First-principles data

According to RPA@PBEsol//r2SCAN+rVV10, the reaction H2S(g) → S(surface) + H2(g) on initially bare Ge(100), with buckled dimers (p(2×2)), after adsorbing 9.4 S per nm² (1.28 nm² cell) (remark: r2SCAN+rVV10 missed its lab check on metals; a rebuilt layer, which a real surface needn't reach) has an avg. reaction energy, zero to current coverage of -0.81 eV.
According to harmonic transition-state theory on r2SCAN+rVV10//rev-vdW-DF2, the reaction SiH2Cl2* → SiH2Cl* + Cl* on Si-terminated NbSi2(10-12) precovered with 7.8 CH3O per nm² (slab area 1.53 × 10⁻¹⁴ cm² per cell) (remark: the same calculation in rev-vdW-DF2 missed its lab check on clean surfaces' barriers; the surface itself rearranges; an adsorbed state may be short-lived; it may split as it lands; the layer rearranges into a higher form than its reference, and a lower one may exist; only an estimate, as no saddle converged; further bonds break past the saddle) has a 200 °C forward rate constant, log10(k/s⁻¹) of -6.1, a 300 °C forward rate constant, log10(k/s⁻¹) of -3.2 and a 400 °C forward rate constant, log10(k/s⁻¹) of -1.2.
According to PBEsol on HSE06 geometries, a F–Si defect pair (F_O–Si_Hf) in zircon-type HfSiO4 (defect charge +2, electron spin 1/2, point symmetry ~C1) has a combined contribution of all fluorine atoms to the net spin magnetisation of 0.00 electrons, a combined contribution of all hafnium atoms to the net spin magnetisation of -0.01 electrons, a combined contribution of all oxygen atoms to the net spin magnetisation of 1.03 electrons and a combined contribution of all silicon atoms to the net spin magnetisation of -0.01 electrons.
According to DFT-r2SCAN, an O atom (bonded to 1 Ga and 3 Zn; 2.92 Å from the defect) at an O vacancy (charge +2; the missing O was bonded to 2 Ga and 1 Zn; nearest metals Zn at 2.1 Å, Ga at 2.4 Å, Zn at 2.9 Å, Ga at 2.9 Å and In at 3.1 Å) in a-InGaZnO4 (remark: such values missed their lab check; a learned potential made the glass) has an electric quadrupole coupling constant C_Q of the O-17 nucleus of -1.53 MHz and an asymmetry parameter η of the electric field gradient tensor of 0.51.
According to r2SCAN+rVV10, cubic rocksalt (B1) AlN with magnesium and germanium substituting 8.33% and 8.33% of the cations, respectively (fully relaxed Al40Mg4Ge4N48 supercell, one special quasi-random structure) (remark: this method missed its lab check) has an E − Ewz of 309.1 meV per formula unit.
At the r2SCAN+rVV10 level, the reaction WF5* → WF4* + F* (further dissociation; following WF6 → WF5* + F*; the grafted W is bonded to three O of the surface) on uncovered (0001) face of alpha-phase Al2O3 (slab model with a 1.37 nm² lateral cell) (remark: the starting surface has a lower form) shows a net Bader charge of the reacting W atom at the saddle point of 3.29 e and a net Bader charge of the reacting F atom at the saddle point of -0.84 e.
According to DFT-r2SCAN, Tc incorporated on the Zr sublattice (Tc_Zr) in monoclinic ZrO2 (space group P21/c) (spin magnetic moments of 1 and 0 μB in charge states -4 and -5, respectively) (remark: one charge is never the lowest (negative U); such barriers missed their lab check, and real ones can be far lower) has a classical electron trapping barrier from configuration-coordinate potential energy curves, defect charge -4 before capture of 0.09 eV and an Eb (Marcus), electron capture, q = -4 of 0.09 eV.
At the HSE06 on r2SCAN geometries level, a Zn atom (bonded to 4 O; 3.57 Å from the defect) at an O vacancy holding two H (charge +2; as one H on metal and a hydroxyl; the missing O was bonded to 1 In and 2 Ga; nearest metals Ga at 1.9 Å, In at 1.9 Å, Ga at 3.1 Å, Ga at 3.2 Å and Ga at 3.6 Å) in non-crystalline In–Ga–Zn oxide with [In]:[Ga]:[Zn] = 2:3:1 (remark: such values missed their lab check; a learned potential made the glass; includes a lasting rearrangement of the glass) shows a C_Q (e²qQ/h) of ⁶⁷Zn of 21.2 MHz.
According to r2SCAN+rVV10//rev-vdW-DF2, the reaction Ni(iPr-dad)2(g) → Ni(s) + 2 CH3CHCH2(g) + 2 CH3CN(g) + 2 C2H4(g) + 2 HCN(g) + 2 H2(g) (iPr-dad: 1,4-diisopropyl-1,4-diazabutadiene) (remark: this method missed its lab check, putting depositions too far uphill) has an electronic contribution to the reaction energy of 8.52 eV, a free energy change of the reaction at 200 °C, 1 bar of each gas of 0.33 eV, a free energy change of the reaction at 300 °C, 1 bar of each gas of -1.15 eV and a free energy change of the reaction at 400 °C, 1 bar of each gas of -2.63 eV.
At the PBEsol on HSE06 geometries level, a F–Zn defect pair (F_O–Zn_In) in bixbyite In2O3 (charge +1, spin 1/2, on the In site with 6 O at a mean 2.19 Å, about C1 symmetry, nucleus: F with 3 In at 2.18 to 2.35 Å, part of the defect, 3.65 Å from the atom with the most spin) shows a Voronoi spin population of the atom of -0.001 electrons.
According to HISS, a Zn–O defect pair (Zn_Si–O_i) in Si (spin magnetic moments of 1 and 0 μB in charge states -1 and -2, respectively) (remark: the pair isn't bound at some charges; one vibration describes it poorly; such values missed their lab check) has a Huang–Rhys factor S for relaxation in charge state -1 from the geometry of charge state -2 of 17, an effective phonon frequency ħΩ for charge state -1 in the -1/-2 configuration coordinate diagram of 22 meV, a Huang–Rhys factor S for relaxation in charge state -2 from the geometry of charge state -1 of 14, an effective phonon frequency ħΩ for charge state -2 in the -1/-2 configuration coordinate diagram of 25 meV and a FWHM at 0 K of the luminescence from hole capture by a centre of charge -2 of 0.15 eV.
According to r2SCAN+rVV10, rock-salt ZnO with 1 Be for Zn in 16 formula units (stress-free, space group R3m, pseudocubic axes a ≤ b ≤ c) (remark: not checked against measurements) has a length of lattice vector a of 4.251 Å, a lattice constant b of 4.251 Å, a c lattice parameter of 4.251 Å, a V/Z of 19.21 Å^3 and a largest departure of a unit-cell angle from 90° of 0.3 deg.
At the r2SCAN-D4//ωB97X-D3(BJ) level, the gas-phase oxidative addition Ru(Me-amd)2(CO) + CH4 → RuH(Me-amd)2(CH3)(CO) (Me-amd: N,N'-dimethylacetamidinate) (remark: the same calculation in ωB97M-V missed its lab check on activation energies; one step's saddle wasn't found in DFT) shows a singlet TS enthalpy at 298 K with respect to the isolated reactants (step 2 of 2) of 89.0 kJ mol⁻¹.
At the DFT-r2SCAN level, As on Ge's site next to As on Ge's site in rutile GeO2 (space group P42/mnm) (charge 0, atom: As with 6 O at 1.94 to 2.14 Å, part of the defect) shows an As Bader charge q (ground state) of 1.94 e.
At the LAK on r2SCAN geometries level, a Zn atom (bonded to 4 O; 2.05 Å from the defect) at an O vacancy (charge +2; the missing O was bonded to 1 In, 1 Ga and 1 Zn; nearest metals Ga at 1.8 Å, Zn at 2.1 Å, In at 2.4 Å, Zn at 3.3 Å and In at 3.4 Å) in non-crystalline In–Ga–Zn oxide with [In]:[Ga]:[Zn] = 5:1:3 (remark: such values missed their lab check; a learned potential made the glass) shows a C_Q (e²qQ/h) of ⁶⁷Zn of 45.5 MHz.
At the r2SCAN+rVV10 level, the reaction Co(C5H5)(CO)* → Co(C5H5)* + CO* (further dissociation; following CoCp(CO)2 → Co(C5H5)(CO)* + CO*; the grafted Co is bonded to three Cu of the surface) on bare Cu(111) (0.88 nm² cell) shows a transition-state interatomic distance of the Co–C bond broken in the reaction of 2.55 Å and a minimum possible magnitude of the imaginary frequency at the saddle point of 213 cm⁻¹.
At the DFT-PBEsol level, a single Pt adatom at an A step (with a square microfacet) of Hf(0001) (remark: the same calculation in r2SCAN+rVV10 missed its lab check on barriers) shows a hop barrier on the terrace at the top of the step of 0.426 eV, a diffusion barrier for hopping along the lower step edge of 0.690 eV, a descent saddle-point energy for the hop mechanism, relative to the upper-edge adsorption site of 1.366 eV, an Ehrlich–Schwoebel barrier for hopping (step-descent saddle energy minus terrace saddle energy) of 1.062 eV, an energy barrier for an adatom at the upper step edge to descend by exchange with a step-edge atom of 0.775 eV and an Ehrlich-Schwoebel (ES) barrier, exchange mechanism, as descent saddle minus terrace saddle of 0.471 eV.
According to r2SCAN+rVV10//rev-vdW-DF2, the reaction Hf(CH3O)(MeCp)2(CH3)(g) + 1/3 Si3H8(g) → HfSi(s) + 2 cyclo[C(CH2)CHCHCHCH](g) + HCHO(g) + 7/3 H2(g) + CH4(g) (remark: this method missed its lab check, putting depositions too far uphill) has an electronic contribution to the reaction energy of 5.49 eV, a free energy change of the reaction at 200 °C, 1 bar of each gas of 1.83 eV, a free energy change of the reaction at 300 °C, 1 bar of each gas of 1.17 eV and a free energy change of the reaction at 400 °C, 1 bar of each gas of 0.52 eV.
At the binary-encounter-Bethe (BEB) theory on G0W0 levels//ωB97X-D3(BJ) level, gaseous Sn(NEtMe) (name: (ethylmethylamido)tin) (remark: not checked against measurements) shows a 8 eV total electron ionisation (EI) cross-section of 0.567 Å², a 10 eV total electron ionisation (EI) cross-section of 1.50 Å², a 12 eV total electron ionisation (EI) cross-section of 2.61 Å², a 15 eV total electron ionisation (EI) cross-section of 4.55 Å², a 20 eV total electron ionisation (EI) cross-section of 8.22 Å² and a 30 eV total electron ionisation (EI) cross-section of 13.0 Å².
At the r2SCAN on HSE06 geometries level, an Al–vacancy defect pair (Al_La–V_O) in A-La2O3 (defect charge -1, S = 1/2, O position (4 × La, d_avg = 2.39 Å), ~Cs point symmetry) shows a combined contribution of all aluminum atoms to the net spin magnetisation of 0.00 electrons, a combined contribution of all lanthanum atoms to the net spin magnetisation of 0.64 electrons and a combined contribution of all oxygen atoms to the net spin magnetisation of 0.37 electrons.
According to rev-vdW-DF2, cyclic CCCHCHCCHCHCH adsorbed on the Rh(100) surface (remark: this method missed its lab check) has a formation energy referenced to gas-phase CH4 and H2 of 8.05 eV.
According to r2SCAN with half a core hole, an O atom (neighbours Ga at 1.85 Å (which has 4 O), Ga at 2.00 Å (6 O), Zn at 2.04 Å (4 O), Zn at 2.18 Å (3 O); 2.87 Å from the defect) at an O vacancy (charge 0; the missing O was bonded to 1 Ga and 2 Zn; nearest metals Zn at 1.4 Å, Ga at 1.7 Å, Zn at 1.9 Å, Ga at 3.1 Å and Ga at 3.4 Å) in amorphous Ga-Zn oxide (Ga:Zn = 1:1) (1 eV broadening, energy scale calibrated to ZnO's measured peak) (remark: not checked against measurements; a learned potential made the glass) has a σ_peak (O K-edge absorption, 1st of 2 peaks) of 1.37 Mb and a X-ray absorption cross-section σ at the 2nd of 2 O K-edge peaks of 1.10 Mb.
According to LC-ωPBE-D3(BJ)/SMD//B3LYP-D4, the splitting of the Si–Si linkage of SiH3-SiH3 (a cluster representing silicon) by HF dissolved in water (1 further explicit water, etchant at 1 mol/L, direct path with no adduct) (remark: this method missed its lab check; a structure keeps a stray imaginary mode) has an overall free-energy barrier ΔG‡ (25 °C, largest climb from the reactants or any earlier minimum) of 157.1 kJ mol⁻¹ and a log10(k_Eyring/s⁻¹) per bond at 25 °C with 1 mol/L etchant of -14.7.
According to DD-RSH-CAM, Ir on Pb's site in Pb2ZrTiO6 (space group R3m) (on the 3a site with 9 O neighbours at a mean 2.77 Å) (remark: a lower state may be missing; a further charge may be stable) has a highest stable charge q of 4 e and a q_min (lowest stable charge state) of -1 e.